Simulation summary

At the r²SCAN+rVV10 shifted to the HSE06 gap level, C11H10N4O3 [P-1] shows a refractive index at long wavelengths of 1.76, an electronic permittivity of 3.09, a refractive index at 589 nm of 1.80, a birefringence at long wavelengths of 0.432, a birefringence at 589 nm of 0.471 and a Abbe number of 25.

According to r²SCAN+rVV10 shifted to the HSE06 gap, SrAs2O4 [C2/m] has a refractive index at long wavelengths of 1.89, an electronic permittivity of 3.57, a refractive index at 589 nm of 1.94, a birefringence at long wavelengths of 0.230, a birefringence at 589 nm of 0.264 and a Abbe number of 27.

According to r²SCAN shifted to the HSE06 gap, Ce2AuP2O [P-1] has a refractive index at long wavelengths of 4.08, an electronic permittivity of 16.6, a refractive index at 589 nm of 3.95, a birefringence at long wavelengths of 0.750, a birefringence at 589 nm of 0.591 and an onset of direct absorption at 1 per μm of 0.64 eV.

At the r²SCAN shifted to the HSE06 gap level, ZrPbGeO5 [C2/c] shows a refractive index at long wavelengths of 2.04, an electronic permittivity of 4.17, a refractive index at 589 nm of 2.09, a birefringence at long wavelengths of 0.043, a birefringence at 589 nm of 0.044 and a Abbe number of 29.

According to r²SCAN+rVV10 shifted to the HSE06 gap, Cs3OF [P21/m] has a refractive index at long wavelengths of 1.82, an electronic permittivity of 3.31, a refractive index at 589 nm of 1.91, a birefringence at long wavelengths of 0.132, a birefringence at 589 nm of 0.192 and an onset of direct absorption at 1 per μm of 2.94 eV.

At the r²SCAN+rVV10 shifted to the HSE06 gap level, MgHg2Cd2Se5 [I-4m2] shows a refractive index at long wavelengths of 2.70, an electronic permittivity of 7.31, a refractive index at 589 nm of 2.73, a birefringence at long wavelengths of 0.048, a birefringence at 589 nm of 0.153 and an onset of direct absorption at 1 per μm of 1.01 eV.

According to r²SCAN shifted to the HSE06 gap, U2Na2SiO8F2 [I41/amd] has a refractive index at long wavelengths of 1.73, an electronic permittivity of 3.00, a refractive index at 589 nm of 1.77, a birefringence at long wavelengths of 0.109, a birefringence at 589 nm of 0.115 and a Abbe number of 30.

At the r²SCAN+U shifted to the HSE06 gap level, CrScCu2O4 [P-3m1] shows a refractive index at long wavelengths of 2.29, an electronic permittivity of 5.23, a refractive index at 589 nm of 2.41, a birefringence at long wavelengths of 0.179, a birefringence at 589 nm of 0.227 and a Abbe number of 14.

At the r²SCAN+rVV10 shifted to the HSE06 gap level, Rb2B2Se7 [C2/c] shows a refractive index at long wavelengths of 2.25, an electronic permittivity of 5.05, a refractive index at 589 nm of 2.39, a birefringence at long wavelengths of 0.413, a birefringence at 589 nm of 0.545 and a Abbe number of 10.

According to r²SCAN shifted to the HSE06 gap, Sr2TiS8O28 [P21/c] has a refractive index at long wavelengths of 1.62, an electronic permittivity of 2.63, a refractive index at 589 nm of 1.64, a birefringence at long wavelengths of 0.024, a birefringence at 589 nm of 0.029 and a Abbe number of 36.

At the r²SCAN+U shifted to the HSE06 gap level, Mg2CrNb2O8 [C2/c] shows a refractive index at long wavelengths of 2.27, an electronic permittivity of 5.17, a refractive index at 589 nm of 2.93, a birefringence at long wavelengths of 0.093, a birefringence at 589 nm of 1.168 and an onset of direct absorption at 1 per μm of 1.81 eV.

At the r²SCAN+rVV10 shifted to the HSE06 gap level, CuRb3Se2 [R-3c] shows a refractive index at long wavelengths of 1.88, an electronic permittivity of 3.54, a refractive index at 589 nm of 1.97, a birefringence at long wavelengths of 0.169, a birefringence at 589 nm of 0.204 and a Abbe number of 14.

According to r²SCAN+U shifted to the HSE06 gap, ZnNiMnO9P2 [Pnma] has a refractive index at long wavelengths of 1.87, an electronic permittivity of 3.51, a refractive index at 589 nm of 1.93, a birefringence at long wavelengths of 0.020, a birefringence at 589 nm of 0.018 and an onset of direct absorption at 1 per μm of 3.56 eV.

According to r²SCAN+rVV10 shifted to the HSE06 gap, PtK2Te2 [Immm] has a refractive index at long wavelengths of 2.53, an electronic permittivity of 6.39, a refractive index at 589 nm of 2.99, a birefringence at long wavelengths of 0.864, a birefringence at 589 nm of 1.455 and an onset of direct absorption at 1 per μm of 2.34 eV.

According to r²SCAN shifted to the HSE06 gap + spin-orbit coupling, AgBiC2O6 [C2/c] has a refractive index at long wavelengths of 1.91, an electronic permittivity of 3.63, a refractive index at 589 nm of 1.95, a birefringence at long wavelengths of 0.173, a birefringence at 589 nm of 0.195 and a Abbe number of 26.

At the r²SCAN+rVV10 shifted to the HSE06 gap level, C14H12O2 [P-1] shows a refractive index at long wavelengths of 1.80, an electronic permittivity of 3.23, a refractive index at 589 nm of 1.85, a birefringence at long wavelengths of 0.316, a birefringence at 589 nm of 0.359 and a Abbe number of 21.